Simulation summary

Calculations on an ordered monolayer of the carboxylic acid C8H8O2 (R-COOH → RCOO* + ½ H2, R = benzyl) on bare Al(111) (4.84 molecules per nm², 2 per cell) with optB88-vdW on rev-vdW-DF2 geometries (remark: not checked against measurements; noisy by about 0.05 eV) yield a work function of the bare surface of 4.21 eV.